orthorhombic Ni3V2O8 (nickel orthovanadate) (Cmce) | r2SCAN+U | gap slope with pressure: -16.4 meV/GPa | calculated gap slope with log volume: 2.32 eV | log moment slope with log volume: 0.09 | hydrostatic bulk modulus: 142 GPa; vs experiment: bulk modulus 139 GPa (orthorhombic, kagome staircase, 298 K, third-order Birch-Murnaghan fit, hydrostatic data to 7.6 GPa, high-pressure powder XRD)
trigonal Br2GeLa2 (P-3m1) | r2SCAN+rVV10 | formation energy: -1.7 eV per atom